Computed values

| crystal | space group | functional | result |
|---|---|---|---|
| CsRbNaP | #216 | r2SCAN+rVV10 | D$_{calc}$ 3.61 g/cc; energy relative to the most stable decomposition products 72 meV atom⁻¹; E$_{coh}$ per atom 1.88 eV atom⁻¹ |
| MnB2O4 | C222 | the learned potential PET-OMATPES, at its own relaxed structure and not DFT's | MLIP-relaxed volume 8.12 Å³ per atom; formation energy from a machine learning potential at its own optimized geometries -2.228 eV atom⁻¹; ΔE$_{MLIP}$ vs. competing phases (all phases MLIP-relaxed) 208 meV atom⁻¹ |
| PNF$_2$ | #36 | DFT-PBE | formation energy from the elements -1.7 eV atom⁻¹ |
| YBiCl$_6$ | #11 | r2SCAN+rVV10 | net magnetization 0.0 Bohr magnetons per atom |